First-principles data

Formula; Space group; Case; Method; Remark; Result
cesium silver bismuth chloride double perovskite; Fm-3m, cubic; -3.6% biaxial strain parallel to (111), zero out-of-plane strain; r2SCAN; -; "hole mass (harmonic mean over directions) 0.383 m_e; energy relative to the unstrained cell 19.55 meV/atom; mean in-plane stress, positive in tension -2.842 GPa"
Pb2SnTiO6; Pmm2, orthorhombic; -; PBEsol; doubtful; hole mass (harmonic mean over directions) 0.655 m_e
rhombohedral aluminum carbide; -; biaxially strained by +3% in the (0001) plane; r2SCAN; -; "hole mass (harmonic mean over directions) 0.717 m_e; energy relative to the unstrained cell 26.39 meV/atom; mean in-plane stress, positive in tension 11.83 GPa"
GaAlO3; R3m, rhombohedral; biaxially strained by -0.8% in the (11-20) plane; PBEsol; -; "hole mass (harmonic mean over directions) 0.812 m_e; energy relative to the unstrained cell 1.431 meV/atom; mean in-plane stress, positive in tension -2.727 GPa"
InGa2AlO6; R3; -; PBE+D4; doubtful; hole mass (harmonic mean over directions) 1.646 m_e
Cs2AgYCl6; Fm-3m, cubic; +4.5% strain along [001], no Poisson relaxation; PBEsol; -; "hole mass (harmonic mean over directions) 0.826 m_e; energy relative to the unstrained cell 6.078 meV/atom; uniaxial stress, positive in tension 1.399 GPa"
MgSnZn2O4; P-42m, tetragonal; at 12 gigapascals; PBE; doubtful; hole mass (harmonic mean over directions) 1.582 m_e
Mg2GeSnO6; Cc, monoclinic; -; r2SCAN; -; hole mass (harmonic mean over directions) 4.437 m_e